Simulation summary

Crystal, System, Theory, Remark, Result
atomic N adsorbed on bare 4H-SiC(11-20), coverage 0.93 per nm², r²SCAN+rVV10, a bond of the surface opens, shortest bond from adsorbate N to surface Si 1.73 Å; shortest bond from adsorbate N to surface C 1.53 Å
fluorinated (001) surface of monoclinic HfO2 with a bridging F coverage of 7.6 nm⁻², "Cl atom (in ClF2; bonded to 2 F, and to O of the surface) of reacted ClF3 (split into ClF2 (on O) and F (on Hf)), coverage 0.95 per nm²", r²SCAN on r²SCAN+rVV10 geometries, "one of several forms of this termination; the surface is metastable, as it has a lower form; other products may be lower", Bader charge of Cl (ground state) 1.24 e
corundum (Al2O3), "carbon-gallium pair (C_O–Ga_Al), charge -1, spin 1/2, about C1 symmetry, nucleus: Al with 5 O at 1.87 to 2.08 Å and 1 C at 1.97 Å, 1.97 Å from the atom with the most spin", r²SCAN on HSE06 geometries, the isotropic part lacks core polarization, isotropic ²⁷Al hyperfine coupling a 74.7 MHz; axial ²⁷Al hyperfine coupling b (A∥ = a + 2b) 7.82 MHz
Ru(10-10) with a terrace F coverage of 1.1 nm⁻², "etch step *RuF3 + *F → RuF4(g) (the Ru is an adatom, and takes F from the terrace), 0.92 nm² cell", RPBE//r²SCAN+rVV10, not checked against measurements; a higher saddle may lie on the way; its electronic state is in doubt; r2SCAN+rVV10's magnetism here may be an artefact; the initial surface has a lower form, activation barrier 0.14 eV
dissociation of adsorbed CH3CH(CH3)OH into adsorbed CH3CH(CH3)O and H on C6H6-precovered Mo(110) (1.7 C6H6 per nm²), 1.75 nm² cell, optB88-vdW//rev-vdW-DF2, the same calculation in rev-vdW-DF2 missed its lab check on clean surfaces' barriers; the clean surface's cell may differ in width, "energy of the transition state less that on the clean surface, both relative to the gas 0.05 eV"
pristine TiN (100) facet, "surface N atom (bonded to 5 Ti, and to C of the adsorbate; level with the adsorbate-free surface's top heavy atom) beside intact adsorbed CF2, coverage 0.86 per nm²", r²SCAN on r²SCAN+rVV10 geometries, -, "Bader charge of N (ground state) -1.68 e; Bader charge of N (with the core hole, counting its charge) -1.43 e"
manganese adatom on iridium (100), -, r²SCAN+rVV10, this method missed its lab check on barriers, hopping diffusion barrier in the easiest direction 0.760 eV
wurtzite GaN, "boron-calcium pair (B_Ga–Ca_Ga), charge 0, spin 1/2, about Cs symmetry", r²SCAN on HSE06 geometries, -, net spin on all the B atoms 0.00 electrons; net spin on all the Ca atoms 0.00 electrons; net spin on all the Ga atoms -0.02 electrons; net spin on all the N atoms 1.02 electrons
bare Rh(111) surface, "ordered monolayer of the carboxylic acid C12H25NO2 (R-COOH → RCOO* + ½ H2, R = 11-aminoundecyl), 5.36 molecules per nm², 1 per cell", rev-vdW-DF2, this kind of calculation missed its lab check; such tilts were far too large, tilt of the tails from the surface normal 4 degrees
amorphous Si3N4 with 4.3 F and 4.3 NH per nm², "etch step (*N)3SiF + CH3F(g) → (*N)2SiF2 + *N(CH3) (CH3F breaking the Si-N back bond), at the Si that starts bonded to F at 1.58, N at 1.73, N at 1.77 and N at 1.80 Å, whose 1.80 Å bond breaks, 1.16 nm² cell", transition-state theory on r²SCAN+rVV10, "this method missed its lab check on barriers; a lower path may exist; a structure isn't fully relaxed; its edge-sharing tetrahedra may be unusually reactive; one patch of a glass that a learned potential made; one site of one small amorphous model; the surface is metastable, as it has a lower form", "log10 of the rate of crossing the barrier in s⁻¹ (from the gas at 1 Torr, per free site, 25 °C) -29.5; log10 of the rate of crossing the barrier in s⁻¹ (from the gas at 1 Torr, per free site, 250 °C) -15.5; log10 of the rate of crossing the barrier in s⁻¹ (from the gas at 1 Torr, per free site, 600 °C) -7.9; log10 of the rate constant of crossing the barrier in s⁻¹ (from the adsorbed state, 25 °C) -25.6; log10 of the rate constant of crossing the barrier in s⁻¹ (from the adsorbed state, 250 °C) -9.2; log10 of the rate constant of crossing the barrier in s⁻¹ (from the adsorbed state, 600 °C) -0.5"
amorphous SiO2 surface carrying 4.1 × 10¹⁴ OH/cm², "band of the rock of CH3 bonded to Si (the 2nd highest in wavenumber of 3 such; one mode per cell) at the reacting site after the step O-H* + SiMe3(NEt2) → O-SiMe2(NEt2)* + CH4, 1.5 nm² cell", rev-vdW-DF2, "such values missed their lab check in r2SCAN+rVV10; one small patch, and a learned potential made the glass; the product may have lower forms", harmonic wavenumber 731 cm-1
gaseous SiMe3(SH), name: trimethyl(sulfanyl)silane, binary-encounter-Bethe (BEB) theory on Hartree-Fock orbitals with an ωB97M-V threshold, this method missed its lab check, peak total electron-impact ionization cross section 15.8 Å²